First-principles data

Formula & Space group & System & Method & Remark & Result \\
\hline
calcium carbonate (CaCO3) & Imm2 & - & DSH & - & computed lowest direct bandgap 9.590 eV \\
Ba4Ge3O10 & I4/mmm & -0.75% uniaxial strain along [110] & DFT-HSE06 & - & volume per atom 13.0 Å³/atom \\
Mg2NiAg & P4/mmm & - & DFT-r2SCAN & - & (ρλ)_ab 8.414 10⁻¹⁶ Ω m²; ρλ figure of merit for c-axis transport 9.350 10⁻¹⁶ Ω m² \\
intermetallic Mg6Ir2Rh & P-3m1 & - & DFT-r2SCAN & - & heat of formation -0.36 eV atom⁻¹ \\
KICl & Cm & - & AM05 & - & average electronic part of the relative permittivity 3.265; n_avg (long-wavelength limit, mean over directions) 1.807 \\
CdInAsS & R3m & - & WC & - & volume per atom 26.9 Å³/atom \\
titanium cobalt germanide TiCo4Ge3 & I4/mmm & - & DFT-PBEsol & - & heat of formation -0.32 eV atom⁻¹ \\
HfMoCN & Pmn21 & - & r²SCAN+D3(BJ) & - & volume per atom 11.4 Å³/atom \\
AsSBr & P21/m & - & r²SCAN+D3(BJ) & without LO-TO splitting & highest optical phonon frequency at Γ 352 cm⁻¹ \\
PbTi2O5 & Pmmn & at 3 GPa & DFT-PBEsol & - & volume per atom 11.7 Å³/atom \\
Al4B2As3Sb3 & P3m1 & - & DFT-r2SCAN & doubtful: two programs disagree under PBEsol & unit cell dimension c 19.95 Å \\
tricalcium tungstate (Ca3WO6) & C2/m & - & DFT-PBEsol & doubtful & electron effective mass m* 1.11 mₑ \\